Computed values

When the reaction Ru(tmm)(CO)3 → C7H5O3Ru* + H* (by C-H scission; Ru(tmm)(CO)3 = tricarbonyl(trimethylenemethane)ruthenium) at a full inhibitor layer of acetylacetone (enol) (bound by Hacac → C5H7O2* + ½ H2; 3.3 per nm²), less one molecule per cell, on clean Mo(110) surface (1.54 nm² surface unit cell, gas-phase pressure of 10 Pa) is calculated with transition-state theory on rev-vdW-DF2//r2SCAN+rVV10 (remark: not checked against measurements; with estimated vibrations), the Arrhenius activation energy at 250 °C, relative to the adsorbed state is 0.81 eV, the log10 of the rate constant from the adsorbed state in s⁻¹ at 250 °C is 5.3, the log10 of the back-reaction rate constant in s⁻¹ at 250 °C is 2.5 and the decadic logarithm of the reaction probability per incident molecule at 250 °C is -8.5. We ran HSE06 ΔSCF on r2SCAN geometries on Ti at the Mo position in molybdenite (moly disulfide) (space group P6_3/mmc) (2H polytype, at the measured lattice, charge -2, atom: Mo with 6 S at 2.39 to 2.41 Å, 3.2 Å from the defect) (remark: such values missed their lab check, which had only other elements) and found that its Mo 3d binding energy shift with respect to the pristine bulk is -1.02 eV. When C on O's site next to P on Si's site in α-quartz SiO2 (space group P3221) (charge 0, spin 1/2, about C1 symmetry, nucleus: Si with 3 O at 1.62 to 1.63 Å and 1 C at 1.77 Å, 1.77 Å from the atom with the most spin) is calculated with HSE06 (remark: the isotropic part lacks core polarization), the isotropic hyperfine interaction with the ²⁹Si nucleus is 46.5 MHz and the anisotropic part b of the silicon-29 hyperfine interaction (where A∥ = a + 2b) is -2.12 MHz. We ran r2SCAN+rVV10 on the reaction O-H* + O-Hf(NEtMe)3* → (O)2Hf(NEtMe)2* + HNEtMe (later ligand exchange; following O-H* + Hf(NEtMe)4 → O-Hf(NEtMe)3* + HNEtMe; the grafted Hf is bonded to two O of the surface) on hydroxylated monoclinic-phase ZrO2 (-111), bridging OH site density 4.5 per nm² (1.33 nm² slab cell) (remark: other bonds change too) and found that its ΔZPE of reaction (to separated products) is 0.00 eV. We ran r2SCAN with spin–orbit coupling + Boltzmann transport with a constant mean free path on ScCu4Sn intermetallic (space group F-43m) (geometry optimized at the r²SCAN level) (remark: the same calculation in r2SCAN missed its lab check; the lattice has imaginary phonons at 295 K in one or more functionals) and found that its apparent charge-carrier density from the modulus of the mean Hall constant at 295 K is 2.71 ×10²² cm⁻³ and its μ_Hall/ℓ (T = 295 K, MFP ℓ in nm) is 1.84 cm2/V·s. When Re_6/ML-WSe2 (ML = monolayer) (minimum-energy configuration found, non-reacted with the surface) is calculated with PBEsol (remark: the same calculation in r2SCAN+rVV10 missed its lab check; rests on an intact structure that is metastable against reacting with the surface), the energy gain per atom on clustering of isolated adatoms (positive if clustering is favourable) is 3.91 eV, the single-atom removal energy, referenced to an isolated adatom on the surface is 5.71 eV, the E_frag (4 + 2 atoms, fragments adsorbed) is 6.92 eV and the E_frag (3 + 3 atoms, fragments adsorbed) is 7.48 eV. When a defect pair of a Si vacancy and a Si vacancy in elemental silicon-I (charge -1, spin 1/2, about Cs symmetry, nucleus: Si with 4 Si at 2.35 to 2.37 Å, 8.86 Å from the atom with the most spin, mean of 2 alike) is calculated with r2SCAN on HSE06 geometries (remark: the ground state is unsure; may not be the lowest state of this charge; may be spin-contaminated; not the lowest state that a search found; the isotropic part lacks core polarization), the isotropic hyperfine interaction with the ²⁹Si nucleus is 25.6 MHz and the anisotropic part b of the silicon-29 hyperfine interaction (where A∥ = a + 2b) is 3.58 MHz. When the reaction N-H* + HfCl4 → N-HfCl3* + HCl at a full inhibitor layer of butylamine (bound by BuNH2 → C4H11N*; 1.7 per nm²) on NH2/NH-terminated amorphous Si3N4 (4.3 NH2/nm², 4.3 NH/nm²) (1.16 nm² surface unit cell, gas-phase pressure of 10 Pa) is calculated with transition-state theory on rev-vdW-DF2//r2SCAN+rVV10 (remark: not checked against measurements; its edge-sharing tetrahedra may be unusually reactive; no saddle was found; one patch of a glass that a learned potential made; the products lie above the transition state; the slab has a lower form; with estimated vibrations), the log₁₀ of the net reaction rate per surface site (s⁻¹) at 150 °C, side reactions ignored is 3.9, the log₁₀ of the net reaction rate per surface site (s⁻¹) at 250 °C, side reactions ignored is 4.1 and the log₁₀ of the net reaction rate per surface site (s⁻¹) at 350 °C, side reactions ignored is 4.1.